According to HSE06 ΔSCF on r2SCAN+rVV10 geometries, a C atom (bonded to H, 2 C and Y; one of 12 alike) of intact adsorbed Y(MeCp)3 on α-cristobalite SiO2(101) surface with 4.9 single silanol groups per nm² (coverage 0.61 per nm²) (remark: its lab check passed, but had no case like this) has a BE(C 1s) relative to E_vac of the surface prior to adsorption (single-line experimental calibration) of 289.00 eV.
At the r2SCAN level, missing N atom near the interface of a Si4O5N2 film on Si(001) (4.1 Å into the amorphous Si4O5N2 from interface 1, at a site bonded to 3 Si, Fermi level at the VBM of Si, against N2 molecules) (remark: one site in one model; the defect moves or rebonds away from this site; not checked against measurements) shows an E_f (q = -1) of 5.53 eV.
At the ωB97M-V without VV10//ωB97X-D3(BJ) level, gaseous SiH3SiH (name: silylsilylene) shows a total dipole moment of 0.31 D.
According to r2SCAN+rVV10, an inhibitor layer of bis(dimethylamino)dimethylsilane (bound by SiMe2(NMe2)2 + H* → SiC4H12N* + C2H7N) on hydroxylated m-ZrO2(-111), bridging OH coverage 4.5 nm⁻² (1.33 nm² cell, 0.8 molecules per nm²) has a θ_vdW of 0.32, a largest opening diameter of 6.6 Å and a mean top-atom height of the adsorbed molecules above the surface of 3.6 Å.
At the HSE06 level, the point defect Mn(Si) in Si (charge -1, spin 2, about Cs symmetry, nucleus: Mn with 4 Si at 2.43 to 2.47 Å, part of the defect and with the most spin) (remark: transition-metal guests' couplings missed their lab check; may be spin-contaminated; the orbital term is left out, and may be large) shows a ⁵⁵Mn A-tensor principal component (smallest in magnitude) of -32.5 MHz, a ⁵⁵Mn A-tensor principal component (middle by magnitude) of -38.6 MHz, a ⁵⁵Mn principal hyperfine coupling constant (largest in magnitude) of -69.3 MHz and a core-polarization contribution to the ⁵⁵Mn isotropic hyperfine constant of -257 MHz.
According to r2SCAN-D4//ωB97X-D3(BJ), gaseous V(SH) (name: (sulfanyl)vanadium) (remark: not checked against measurements; not a one-electron transition, so may not be a spectrum's first strong band) has an EA (vertical) of 0.68 eV and a vertical detachment energy (VDE) of the anion of 0.79 eV.
At the PBEsol (partly with r2SCAN force constants) + T-matrix and Boltzmann transport level, the point defect Nb(Ga) in ZnInGaO4 (R3m, rhombohedral) (ordered model, charge +2, no free-carrier scattering, 1e20 defects/cm³, 300 K, relaxation-time approximation) (remark: the same calculation in r2SCAN missed its lab check on dopants that give free carriers; the defect's scattering is probably a little low; the real, disordered material conducts heat much less well) shows a phonon frequency at 50% cumulative lattice thermal conductivity of 1.5 THz and a mean free path below which phonons carry 50% of the heat of 220 nm.
According to scalar-relativistic MP2, the isolated neutral Na–Nb diatomic system (lowest electronic state found, relative to the separate atoms) (remark: not checked against measurements) has a V(r = 0.6 Å) of 511.0 eV, a V(r = 0.7 Å) of 295.8 eV, a V(r = 0.8 Å) of 183.3 eV, a V(r = 0.9 Å) of 120.5 eV, a V(r = 1 Å) of 82.24 eV and a V(r = 1.1 Å) of 56.91 eV.
At the PW6B95-D3(BJ)//ωB97X-D3(BJ) level, gaseous Mo(OH)2I2 (remark: the singlet is spin-contaminated, so the true gap may be twice this) shows an E_S − E_T of 32.1 kJ mol⁻¹.
At the RPBE level, Al located at the Σ7 (0001) twist grain boundary of hcp Ru (one solute atom per 1.33 nm²) (remark: only its sign in r2SCAN was checked against measurements) shows an effect of solute on work of separation, per solute atom, Rice-Wang (positive = cohesion-enhancing, negative = embrittling), ground-state solute site on either fracture surface of -0.45 eV.
According to RPBE on r2SCAN geometries, Ir-site W in amorphous Ir45Ta55 (mean over sites) (remark: not checked against measurements; a learned potential made the glass; only 2 sites gave a value; sites were chosen for an easy hop of the host's atom) has an impurity–vacancy binding energy with a neighboring V_Ir (positive values mean attraction) of -0.19 eV and a migration energy for exchange with a neighbouring Ir vacancy of 0.88 eV.
At the PBEsol on r2SCAN+rVV10 geometries level, a CaTiO3-based perovskite alloy with 6 La on the Ca sublattice and 6 Al on the Ti sublattice per 8 formula units (one quasi-random cell, stress-free, space group Amm2, pseudocubic axes a ≤ b ≤ c) (remark: not checked against measurements) shows an average Born effective charge of O along the a axis of -2.57 e, a bb component of the Born effective charge tensor averaged over O sites of -2.56 e and an average c-axis Born charge of oxygen of -2.56 e.
At the HSE06 level, niobium and nitrogen co-doped monoclinic ZrO2 (P21/c) with cation-site and anion-site dopant fractions of 12.5% and 6.25% respectively (stress-free, one quasi-random Zr28Nb4O60N4 cell) (remark: not checked against measurements) shows an average high-frequency dielectric constant ε_∞ of 4.89.
According to r2SCAN, Mg at the Al Σ11 (113) symmetric tilt GB with [1-10] tilt axis (fcc) (one solute atom per 0.93 nm²) (remark: not checked against measurements) has a FS segregation energy with the solute in its most stable site on either fracture surface, substitutional site in bulk Al as zero (negative = bound) of -0.37 eV.
At the HSE06 level, the (N(i) + N(i)) complex in monoclinic HfO2 (P21/c, monoclinic) (in its lowest form at each charge) (remark: not checked against measurements) shows an algebraically smallest eigenvalue of P_ij, the elastic dipole tensor, in the 0 charge state (positive if the crystal expands) of 9.8 eV, a second-largest principal component of the elastic dipole tensor for charge state 0 (positive if the defect expands the lattice) of 15.4 eV and a largest principal value of the elastic dipole tensor in charge state 0 (positive for lattice expansion) of 18.0 eV.
According to HSE06+rVV10 on r2SCAN+rVV10 geometries, one Cr atom on free-standing pristine monolayer 1H-WS2 (remark: the same calculation in r2SCAN+rVV10 missed its lab check) has a binding energy at the global-minimum site with respect to the free atom, positive if bound of 0.83 eV and an energy at the top of the pass-through barrier, relative to the atom far from the sheet of 3.43 eV.
According to PBEsol + Landauer transport, the Σ51 (772)[1-10] symmetric tilt grain boundary in bcc Mo (remark: the same calculation in r2SCAN missed its lab check) has a RA of 0.846 fΩ m², a mean probability of electron backscattering at the interface of 50.8 % and a Landauer conductance divided by cross-sectional area of 0.6002 ×10¹⁵ S/m².
According to transition-state theory on r2SCAN+rVV10 (no better than guessing on published processes), the initial uptake of bis(ethylcyclopentadienyl)ruthenium after the inhibitor bis(dimethylamino)dimethylsilane (100 Pa; a layer with a one-molecule gap in each cell wherever it stays) on clean Ru(0001) surface versus an a-Al2O3 surface with 7.2 OH groups per nm² (precursor at 10 Pa) (remark: this method missed its lab check on sticking probabilities; first steps on ideal surfaces, not a film's selectivity; one patch of a glass that a learned potential made; the slab has a lower form; this approach missed its lab check on selectivity; uptake on Ru(0001) may be too high) has a base-10 logarithm of the uptake rate on Ru(0001) relative to Al2O3 at 150 °C of 16.9.
According to r2SCAN ΔSCF on r2SCAN+rVV10 geometries, a surface O atom (bonded to Si, and to Hf of the adsorbate; accepting an H bond from N; level with the adsorbate-free surface's top heavy atom) beside intact adsorbed HfCl4 on β-Si3N4(0001) with 6.0 OH and 6.0 NH per nm² (coverage 0.67 per nm²) (remark: its lab check passed, but had no case like this; the surface is metastable, as it has a lower form; a bond of the surface opens) has a BE(O 1s) relative to E_vac of the surface prior to adsorption (single-line experimental calibration) of 537.00 eV.
According to r2SCAN+rVV10 with HSE06 band edges, the point defect Zr(Ge) in cristobalite-like GeSe2 (I-42d, tetragonal) has a ZPL (h⁺ capture at q = -2) of 1.56 eV, a d_FC (hole capture, initial charge state -2) of 0.43 eV, a mean energy of the phonons coupled to hole capture by a centre of charge -2 of 17 meV, a Huang–Rhys factor (lower bound) for hole capture in the -2 charge state of 25.8, a classical energy barrier for hole capture by multiphonon emission at charge -2 of 0.74 eV and a PL band width W(300 K) for hole capture by the -2 state of 0.36 eV.
At the r2SCAN+rVV10 on rev-vdW-DF2 geometries level, an ordered monolayer of the thiol C6H6S (R-SH → RS* + ½ H2, R = phenyl) on bare TiN(100) (3.2 molecules per nm², 2 per cell) (remark: this kind of calculation missed its lab check; such changes were mostly too negative) shows a Φ_coated − Φ_uncoated of 1.21 eV.
At the transition-state theory with Eckart tunneling on PBE0-D3(BJ)//ωB97X-D3(BJ) level, the gas-phase reaction Hf(N(CH3)2)3Cp + cyclo[OSiH2OSiH2] → Hf(OSiH2OSiH2N(CH3)2)(N(CH3)2)2Cp (second reactant: a molecular model of a siloxane ring of two Si; surface modeled: silica) (remark: not checked against measurements; in ωB97M-V at 300 °C it's limited by collisions, so only an upper bound; overstated, as the saddle lies below the reactants) shows a log10(k_∞/cm³ molecule⁻¹ s⁻¹) at 100 °C of -9.6, a log10(k_∞/cm³ molecule⁻¹ s⁻¹) at 200 °C of -9.5, a log10(k_∞/cm³ molecule⁻¹ s⁻¹) at 300 °C of -9.5 and a log10(k_∞/cm³ molecule⁻¹ s⁻¹) at 400 °C of -9.5.
According to HSE06 ΔSCF on r2SCAN geometries, the (Zr(In) + O(i)) complex in c-In2O3 (charge +1, on the In site with 6 O at 2.13 to 2.23 Å, atom: Zr with 7 O at 2.09 to 2.21 Å, part of the defect) (remark: such values missed their lab check, which had only other elements) has a Zr 3d core-level binding energy shift relative to substitutional Zr on the In site in charge state +1 of -0.15 eV.
At the RPBE on r2SCAN+rVV10 geometries level, a shorted capacitor of wurtzite Zn0.67Mg0.33O (0001) between N-ended TiN(111) electrodes (8 cation planes thick, ordered alloy with zigzag chains of the rarer cation, rock-salt TiN strained to fit the film, abrupt single-domain model) (remark: the same calculation in r2SCAN+rVV10 missed its lab check; the electrode is strained by up to 6.1%; an electrode reconstructed; a band edge is near the Fermi level in r2SCAN+rVV10, so carriers may spill into the film; includes any change in the interface's bonding) shows a change in electron barrier height on polarisation reversal (pointing away from the electrode minus towards it) of -0.72 eV.
According to a collision-limit estimate on ωB97M-V//PBE0-D3(BJ), the gas-phase reaction ScCp2(SH) → ScCp2 + SH (remark: not checked against measurements) has a log10 of the upper-bound first-order rate constant (s⁻¹) in the high-pressure limit at 200 °C of -22.7, a log10 of the upper-bound first-order rate constant (s⁻¹) in the high-pressure limit at 300 °C of -15.6 and a log10 of the upper-bound first-order rate constant (s⁻¹) in the high-pressure limit at 400 °C of -10.6.
At the rev-vdW-DF2 level, Sc(N(CH3)2)3 adsorbed on Sc/Si-terminated ScSi(010) (axes c < a < b) (remark: the program warned about an electronic state) shows a vibrational zero-point energy change accompanying adsorption of 0.01 eV, a net atoms-in-molecules (AIM) charge of the adsorbate of -0.63 e, a ΔΦ_ads at an area of 1.6 nm² per adsorbate of -0.34 eV and a highest harmonic wavenumber of the adsorbate of 3038 cm⁻¹.
At the HSE06 level, the point defect Mg(Ga) in monoclinic Ga2O3 (charge +1, spin 1, on the Ga site with 6 O at a mean 2.00 Å, about C1 symmetry) shows a net unpaired spin on all gallium atoms combined of -0.04 electrons, a net unpaired spin on all magnesium atoms combined of -0.01 electrons and a net unpaired spin on all oxygen atoms combined of 2.05 electrons.
According to HSE06, N on C's site next to interstitial H in 4H-SiC (P63mc) (4H polytype, charge +1, spin 1/2, on the quasi-cubic site of C, about Cs symmetry, nucleus: C with 4 Si at 1.87 to 1.90 Å, 2.32 Å from the atom with the most spin, mean of 2 alike) (remark: this charge is never the stable one) has a carbon-13 contact hyperfine coupling of 17.1 MHz, a dipolar ¹³C hyperfine coupling constant T (A∥ = a_iso + 2T) of 4.76 MHz, a spin density integrated over the atom's Voronoi cell of 0.042 electrons, a s contribution to the site's PAW-sphere spin magnetisation of 0.003 electrons and a p-orbital spin population in the atom's PAW sphere of 0.022 electrons.
According to RPBE ΔSCF on r2SCAN+rVV10 geometries, a C atom (bonded to H and 2 C, and to 2 Rh of the surface) of intact adsorbed Ru(EtCp)2 on clean Rh(111) surface (coverage 1.01 per nm²) (remark: not checked against measurements; partly dissociated, with a bond stretched by over 18%) has a ΔE_B(C 1s) after adding the work function Φ of the adsorbate-free surface, relative to C bound to H, 2 C and Ru in gaseous (EtCp)2Ru (1.43, 1.43 and 2.18 Å from its non-H neighbors) of -0.37 eV.
At the CCSD(T)//ωB97X-D3(BJ) level, the polar dissociation of an isolated BBr3 molecule to BBr2⁺ and Br⁻ by electron impact (remark: not checked against measurements) shows a thermochemical reaction threshold ΔE(0 K) of 8.05 eV.
According to optB88-vdW//rev-vdW-DF2, Cu(Me-amd) adsorbed on Al-terminated θ-CuAl2(001) (Me-amd: N,N'-dimethylacetamidinate) (remark: the same calculation in rev-vdW-DF2 missed its lab check; some starts fell apart, so it may be short-lived) has a ΔE_ads (negative for stable adsorption) of -4.48 eV and an E_f (vs. Cu(s), CH4(g), NH3(g), H2(g)) of 2.91 eV.
At the r2SCAN+rVV10//rev-vdW-DF2 level, the reaction cyclo[CH2CH2CH2CH2CH2CH2]* → cyclo[CH2CH2CH2CH2CH2CH]* + H* on Al-terminated γ-TiAl(110) (remark: not checked against measurements; the slab's lower magnetic state isn't used) shows a ΔE_r (each adsorbed species calculated separately) of 0.23 eV.